Calculated properties

- arsenopyrite-type rhodium diphosphide: PBEsol calculated widest band gap in the vicinity of the Fermi level 0.471 eV, calculated HOMO-LUMO gap 0.471 eV; vs experimental value: optical gap = 1.0 eV (300 K, direct, approximate)
- rhombohedral Sb4Se3 (R-3m), neutral H_i, supercell size: 28 atoms, chemical potential limit: Se-rich: SevenNet-0 (machine-learned potential) (remark: doubtful: it includes the strain energy of another functional's geometry) formation enthalpy 0.86 eV